Calculated properties

- Si4GeC3 (space group P-43m), biaxially strained by -2% in the (110) plane: LDA density of electronic states g(E) within roughly 0.2 eV on either side of the Fermi level 0.109 states/eV per atom